Calculated properties

P4S16 (space group P-1); r2SCAN+D4; formation enthalpy -0.11 eV per atom
hexagonal TiCrGe (space group #189), no spin; DFT-r2SCAN; crystal density 6.75 g/cm^3; cohesive energy 4.31 eV per atom; total DOS at the Fermi energy 1.30 per eV per atom